crystal  space group  case  method  remark  result
orthorhombic Ru₄LaGdSi₄  Cmmm, #65  (010) biaxial strain, ε = +1%  PBE  -  density of states within about 0.2 eV of the Fermi level 0.518 states/eV per atom; spin polarisation near the Fermi level -4.37 %; largest spin moment on one atom 6.965 μB
tetragonal VHfN₂  P4/mmm, #123  under uniaxial strain of -3.6% in the [100] direction  LDA  not the ground state  density of states within about 0.2 eV of the Fermi level 0.783 states/eV per atom; mean Fermi velocity 4.152 10⁵ m/s; largest spin moment on one atom 0.001 μB
monoclinic MoSnTe₄  P2/m, #10  -  SCAN  -  density of states within about 0.2 eV of the Fermi level 0.611 states/eV per atom
Pd6GeSi2  P-62m  +1.5% uniaxial strain along [11-20], other dimensions held  LAK  -  density of states within about 0.2 eV of the Fermi level 0.243 states/eV per atom